DFT results

r2SCAN+rVV10 gives KBiTi2O6 (P4mm) a ρ_calc of 5.90 g/cm3, a ΔE vs. competing phases of -3 meV atom⁻¹ and a cohesive energy of the solid of 5.76 eV atom⁻¹. As measured, K0.5Bi0.5TiO3 (alloy, tetragonal, P4mm) has a density of 5.77 g/cm³ (ceramic, 298 K, X-ray density, powder XRD Rietveld).
RPBE predicts that Cl4 Mn1 Sr1 (I41/a) (compare: mixture) has a V0 (RPBE) of 28.90 Å^3/atom, a ΔEf (RPBE) of -1.794 eV atom⁻¹ and a RPBE max. site moment of 4.28 Bohr magnetons.
r2SCAN predicts that Ca6 Ga1 N2 Si1 (Fm-3m) has a magnetization M of 0.0 μ_B/atom.
r2SCAN predicts that CuP2O6 (C2) has a ρ_calc of 3.19 g/cm3, a ΔE vs. competing phases of 32 meV atom⁻¹ and a cohesive energy of the solid of 5.02 eV atom⁻¹.